Simulation summary

DFT (r2SCAN) run on ordered Mg0.5Zn0.5O (Pmc2_1), Vac_{O}⁰ (site 2 of 2), supercell size: 32 atoms finished: avg. 1NN radial relaxation around the defect (+ outward, − inward) = -0.090 Å, largest atomic shift in the host crystal = 0.267 Å
DFT (r2SCAN) run on AgCu9 (Pmmm), Vac_{Cu}⁰ (site 3 of 5), supercell size: 40 atoms finished: avg. 1NN radial relaxation around the defect (+ outward, − inward) = -0.030 Å, largest atomic shift in the host crystal = 0.107 Å
DFT (r2SCAN) run on ScRh3B4 (P63/m), neutral Rh vacancy, 32-atom cell finished: avg. 1NN radial relaxation around the defect (+ outward, − inward) = -0.004 Å, largest atomic shift in the host crystal = 0.271 Å
DFT (r2SCAN) run on AgZn4 (C2/m), Zn_{Ag}⁰, supercell size: 30 atoms finished: avg. 1NN radial relaxation around the defect (+ outward, − inward) = -0.032 Å, largest atomic shift in the host crystal = 0.056 Å
DFT (r2SCAN) run on La2ScPd4Si3 (P-4m2), Vac_{Pd}⁰ (site 3 of 3), supercell size: 30 atoms finished: avg. 1NN radial relaxation around the defect (+ outward, − inward) = -0.076 Å, largest atomic shift in the host crystal = 0.334 Å
DFT (r2SCAN) run on KCu2BiCl6 (R-3), Vac_{Bi}⁰, supercell size: 40 atoms finished: avg. 1NN radial relaxation around the defect (+ outward, − inward) = 0.051 Å, largest atomic shift in the host crystal = 0.882 Å
DFT-PBEsol run on Hf4FeZn3 (P4/mmm), Vac_{Hf}⁰ (14-fold site), supercell size: 32 atoms finished: avg. 1NN radial relaxation around the defect (+ outward, − inward) = -0.085 Å, largest atomic shift in the host crystal = 0.601 Å
DFT (r2SCAN) run on Ti4GaGe7 (C2), Vac_{Ge}⁰ (site 2 of 5), supercell size: 48 atoms (remark: doubtful: the result may have an error that comes from the set-up or the analysis) finished: avg. 1NN radial relaxation around the defect (+ outward, − inward) = -0.041 Å
DFT (r2SCAN) run on Sr2MnWO6 (P2_1/c), Vac_{O}⁰ (site 1 of 3), supercell size: 40 atoms (remark: not the ground state) finished: avg. 1NN radial relaxation around the defect (+ outward, − inward) = 0.033 Å, largest atomic shift in the host crystal = 0.181 Å
DFT (r2SCAN) run on SrGaSi (I4_1md), Vac_{Ga}⁰, supercell size: 30 atoms finished: avg. 1NN radial relaxation around the defect (+ outward, − inward) = 0.120 Å, largest atomic shift in the host crystal = 0.168 Å
DFT (r2SCAN) run on Ti3NbGe8 (C222), neutral Ge vacancy (next to 5 Ge, 1 Nb and 4 Ti), 24-atom cell finished: avg. 1NN radial relaxation around the defect (+ outward, − inward) = -0.047 Å, largest atomic shift in the host crystal = 0.222 Å
DFT (r2SCAN) run on ordered In0.8Al0.2P0.2As0.8 (Cm), Al_{In}⁰ (site 4 of 4), supercell size: 30 atoms finished: avg. 1NN radial relaxation around the defect (+ outward, − inward) = -0.146 Å, largest atomic shift in the host crystal = 0.149 Å
DFT (r2SCAN) run on Ba2Sc2Sb2P (I4/mmm), Sc_{Sb}⁰, supercell size: 35 atoms finished: avg. 1NN radial relaxation around the defect (+ outward, − inward) = 0.327 Å, largest atomic shift in the host crystal = 0.353 Å
DFT (r2SCAN) run on TaNb14Sn (P4/mmm), Vac_{Nb}⁰ (site 1 of 5), supercell size: 32 atoms finished: avg. 1NN radial relaxation around the defect (+ outward, − inward) = -0.089 Å, largest atomic shift in the host crystal = 0.090 Å
DFT (r2SCAN) run on YAu2Al3 (P6/mmm), Vac_{Al}⁰, supercell size: 54 atoms finished: avg. 1NN radial relaxation around the defect (+ outward, − inward) = -0.112 Å, largest atomic shift in the host crystal = 0.170 Å
DFT-PBEsol run on Pb2SnSeTe2 (P1), neutral Pb-on-Sn antisite (next to 1 Se and 5 Te), 24-atom cell finished: avg. 1NN radial relaxation around the defect (+ outward, − inward) = 0.049 Å, largest atomic shift in the host crystal = 0.103 Å